{"formula": "cubic LaNa3O3", "sg": "Pm-3m, no. 221", "xc": "r²SCAN", "temperature derivative of the energy gap near 300 K at constant lattice parameters, from r2SCAN lattice dynamics [meV/K]": -0.283}